Computed values

With DFT (LDA), we obtain for the (1 0 0) surface plane of TiZrO4 in P-421m (9.4 Å film) an electron affinity of 4.84 eV.
With DFT-r2SCAN, we obtain for the Pt_Sb× defect (site 2 of 3) in Ni3PtSr2Sb4 in P-4m2 (30-atom cell, from the pure elements) a defect formation energy of 0.34 eV.
With PBEsol+D3(BJ), we obtain for SnZn2GeN4 in I-4 a theoretical widest gap near the Fermi level of 0.779 eV and a theoretical gap between filled and empty levels of 0.779 eV.
With DFT-HSE06, we obtain for Ga4Ag4TeSSe6 in P1 a density of states within about 0.4 eV of the Fermi level of 0.096 states/eV per atom.
With DFT-r2SCAN, we obtain for the Al_Sc× defect (next to 8 Al) in Al3AgSc4 in Pmmm (32-atom cell, from the pure elements) a defect formation energy of 0.91 eV.
With r²SCAN+SOC, we obtain for W substituting for Mo in V2MoAl in P42/mmc (12.5% W) a density of states within about 0.4 eV of the Fermi level of 1.115 states/eV per atom.
With rVV10, we obtain for a two-dimensional crystal of SbAsO3 in P21/c (1 layer) an electron affinity of 2.26 eV.
With DFT-r2SCAN, we obtain for Sn4FeMn in I422 a lattice constant a of 6.694 Å and a lattice constant c of 5.382 Å.
With PBEsol+D3(BJ), we obtain for the In_Mg defect in GaMgBa in P4/nmm (1 in 8) (remark: doubtful: it includes the strain energy of another functional's geometry) a substitution energy of -0.67 eV.
With r²SCAN+rVV10, we obtain for MnCo5Al4 in P4/mmm a density of states within about 0.4 eV of the Fermi level of 0.400 states/eV per atom, a spin polarisation near the Fermi level of 28.79 % and a largest spin moment on one atom of 3.189 μB.
Calculations on As substituting for S (site 1 of 4) in In3GaS4 in P2/m (1 in 16) with N12 (remark: doubtful: it includes the strain energy of another functional's geometry) yield a substitution energy of 1.92 eV.
Calculations on V2SeS3H2 in Pm with HSE12 yield a theoretical band gap of 1.67 eV.